(110)-stacked superlattice of perovskite-structured BaTiO3 and BaZrO3, 3 and 1 cation planes in turn, stress-free, space group Pmm2, pseudocubic axes a ≤ b, single domain at 0 K and fixed strain
functional: LDA
remark: the same calculation in r2SCAN+rVV10 missed its lab check; the cell is polar, so this may be a frozen ferroelectric's response
minimum eigenvalue of the total (electronic + ionic) dielectric tensor: 26.3
middle eigenvalue of ε_static: 122
largest principal static dielectric constant: 143

rocksalt-structured MgO/ZnO superlattice with (111) interfaces, 1 and 1 cation planes in turn, stress-free, space group R-3m, pseudocubic axes a ≤ b ≤ c, single domain at 0 K and fixed strain
functional: LDA
remark: not checked against measurements; r2SCAN+rVV10 misses the rise in permittivity seen in real (Be,Mg)O films
minimum eigenvalue of the total (electronic + ionic) dielectric tensor: 13.6
middle eigenvalue of ε_static: 16.1
largest principal static dielectric constant: 16.1

perovskite BaZrO3 with 1 La for Ba and 1 N for O in 8 formula units, lowest arrangement found, stress-free, space group C2, pseudocubic axes a ≤ b ≤ c, single domain at 0 K and fixed strain
functional: r2SCAN+rVV10 with PBEsol's Born charges and ε∞
remark: this method missed its lab check; a very soft mode makes the permittivity uncertain along one axis; functionals disagree on whether it's polar
minimum eigenvalue of the total (electronic + ionic) dielectric tensor: 45.9
middle eigenvalue of ε_static: 50.1
largest principal static dielectric constant: 82.5